compound & space group & case & method & remark & result \\
\hline
LiLaPbP2 & Pmmm, No. 47 & - & PET-MAD-S 1.6 (machine-learned potential) & - & lowest optical phonon at the zone centre (negative if imaginary) -55.36 cm⁻¹ \\
TiC & P6_3mc, No. 186 & on the lattice of SnC & MACE-MPA-0 (machine-learned potential) & - & lowest optical phonon at the zone centre (negative if imaginary) -97.56 cm⁻¹ \\
B31 NiSi & - & +1.2% uniaxial strain along [001] & GFN1-xTB (tight binding) & doubtful: it relaxed to a cell whose proportions differ from the given one's by over 8% & lowest optical phonon at the zone centre (negative if imaginary) 72.61 cm⁻¹ \\
CoNi2SO6 & R3, No. 146 & - & SevenNet-l3i5 (machine-learned potential) & - & lowest optical phonon at the zone centre (negative if imaginary) 127.7 cm⁻¹ \\
cubic perovskite KMgF3 & Pm-3m & +1% biaxial strain in the (110) plane & SevenNet-l3i5+D3(BJ) (machine-learned potential) & - & lowest optical phonon at the zone centre (negative if imaginary) 139.3 cm⁻¹ \\
InGaPAs & R3m, No. 160 & -2.4% biaxial strain in the (0001) plane & LDA & - & lowest optical phonon at the zone centre (negative if imaginary) 50.74 cm⁻¹ \\
Zr2SSe3 & P3m1, No. 156 & - & PBE+D3(BJ) & - & lowest optical phonon at the zone centre (negative if imaginary) 29.82 cm⁻¹ \\
La2PtCdGe2 & P-6m2, No. 187 & - & PET-OMAD-S (machine-learned potential) & - & lowest optical phonon at the zone centre (negative if imaginary) -39.55 cm⁻¹ \\
GeSe & - & nanosheet, +1% biaxial strain in its plane & PBEsol & - & lowest optical phonon at the zone centre (negative if imaginary) 70.77 cm⁻¹ \\
Li3Au & Fm-3m, No. 225 & - & revPBE & - & lowest optical phonon at the zone centre (negative if imaginary) 171.2 cm⁻¹ \\
HgCd5Se2Te4 & P3m1, No. 156 & - & Stillinger-Weber (force field) & - & lowest optical phonon at the zone centre (negative if imaginary) 24.65 cm⁻¹ \\
GaAlPSb & P3m1, No. 156 & - & r2SCAN & - & lowest optical phonon at the zone centre (negative if imaginary) 71.69 cm⁻¹ \\
RbLiNb2Se6 & R32 & - & PET-MAD-S 1.6 (machine-learned potential) & - & lowest optical phonon at the zone centre (negative if imaginary) -110.5 cm⁻¹ \\
wurtzite GaSb & - & -1% uniaxial strain along [11-20] & SevenNet-0 (machine-learned potential) & - & lowest optical phonon at the zone centre (negative if imaginary) 46.48 cm⁻¹ \\
ScGaAl2N4 & Pm & - & PET-MAD-S 1.6 (machine-learned potential) & - & lowest optical phonon at the zone centre (negative if imaginary) 158.2 cm⁻¹ \\
TiNiAl2 & I4/mmm, No. 139 & +4.5% uniaxial strain along [001], other dimensions held & MEAM (force field) & doubtful: it relaxed to a cell whose proportions differ from the given one's by over 8% & lowest optical phonon at the zone centre (negative if imaginary) 106.2 cm⁻¹ \\
AgCuSnBi & P3m1 & - & PET-OMat-S (machine-learned potential) & - & lowest optical phonon at the zone centre (negative if imaginary) 66.93 cm⁻¹ \\
hcp Y & - & +1.2% biaxial strain in the (0001) plane & PET-OMat-S (machine-learned potential) & - & lowest optical phonon at the zone centre (negative if imaginary) 81.12 cm⁻¹ \\
TaWCN & Pmm2, No. 25 & - & SevenNet-l3i5 (machine-learned potential) & - & lowest optical phonon at the zone centre (negative if imaginary) 80.77 cm⁻¹ \\
AlScO3 & P3m1 & - & PBE+D3(BJ) & - & lowest optical phonon at the zone centre (negative if imaginary) 133.3 cm⁻¹ \\
SnGeO4 & I41md & +3% biaxial strain in the (001) plane, other dimensions held & PBEsol & - & lowest optical phonon at the zone centre (negative if imaginary) 67.21 cm⁻¹ \\
CrB-type CaSi & - & at 6 GPa & PET-OMat-S (machine-learned potential) & - & lowest optical phonon at the zone centre (negative if imaginary) 169.8 cm⁻¹ \\
wurtzite InSb & P63mc & - & r2SCAN+rVV10 & - & lowest optical phonon at the zone centre (negative if imaginary) 28.49 cm⁻¹ \\
TeO2 & P4_2/mnm, No. 136 & - & r2SCAN & - & lowest optical phonon at the zone centre (negative if imaginary) -332.7 cm⁻¹ \\
Na6SbBi & P-6m2, No. 187 & +2% uniaxial strain along [0001] & LDA & - & lowest optical phonon at the zone centre (negative if imaginary) 40.42 cm⁻¹ \\
Mg2SSe & P3m1, No. 156 & +2% uniaxial strain along [0001] & PBEsol & - & lowest optical phonon at the zone centre (negative if imaginary) 68.07 cm⁻¹; mean electronic relative permittivity 4.434 \\
ScYAl2As4 & I4/mmm, No. 139 & - & SevenNet-0 (machine-learned potential) & - & lowest optical phonon at the zone centre (negative if imaginary) -66.73 cm⁻¹ \\
zinc-blende AlP & F-43m & +1.2% uniaxial strain along [110] & PBE & - & lowest optical phonon at the zone centre (negative if imaginary) 423.5 cm⁻¹ \\
Co3N4 & Fd-3m, No. 227 & - & LDA & - & lowest optical phonon at the zone centre (negative if imaginary) 79.45 cm⁻¹ \\
layered alpha-LiAlO2 & - & -0.5% uniaxial strain along [0001] & PBEsol & - & lowest optical phonon at the zone centre (negative if imaginary) 262.6 cm⁻¹ \\
RuSe2 & Pnnm, No. 58 & - & LDA & - & lowest optical phonon at the zone centre (negative if imaginary) 128.5 cm⁻¹ \\
Ba3HfPb2O9 & P4/mmm, No. 123 & - & MACE-MPA-0 (machine-learned potential) & - & lowest optical phonon at the zone centre (negative if imaginary) 49.46 cm⁻¹ \\